{"formula": "monoclinic Ga₂O₃", "case": "oxygen monovacancy next to a nitrogen atom occupying an oxygen lattice site, on the O site with 4 Ga neighbours at a mean 2.01 Å and the O site with 3 Ga neighbours at a mean 1.87 Å, net spin 0 μB at charge +3 and 1 μB at charge +2", "xc": "HSE06 hybrid DFT", "remark": "a lower electronic state was found; the pair isn't bound at some charges; from an extrapolated curve; such values missed their lab check", "relaxation energy (charge +2, from the geometry of charge +3) [eV]": 3.80, "Huang Rhys factor (charge +2, from the geometry of charge +3)": 110}